Computed values

crystal  space group  case  method  remark  Em at -2% biaxial (111) in-plane strain, most favourable orientation [eV]  Em at +2% biaxial (111) in-plane strain, most favourable orientation [eV]
Rh  Fm3̄m  interstitial He (Heᵢ) diffusion, path: the lowest for long-range travel  DFT (PBEsol)  it may have changed its form; this method missed its lab check  0.145  0.106